Calculated properties

Task: estimate the PBEsol result for rhombohedral GaGdO3 [R3c] (remark: doubtful: the cell and its end members may not have kept one structure).
Answer: mixing energy relative to Ga2O3 and Gd2O3 in the R-3c structure -18.07 meV/atom